Computed values

the saddle-point configuration for an inward Cl hop at the (Al,Ni)-terminated NiAl(110) surface (1.4 chlorine atoms per square nanometre, between its most stable site on the surface and its most stable site 2.15 to 4.3 Å down) was studied in rev-vdW-DF2 (remark: the saddle leads to a state with a displaced host atom), where its height of Cl above the clean surface's top atoms equals -2.42 Å, its distance from Cl to the nearest Ni equals 2.16 Å, its distance from Cl to the nearest Al equals 2.26 Å and its Bader charge of Cl equals -0.94 e.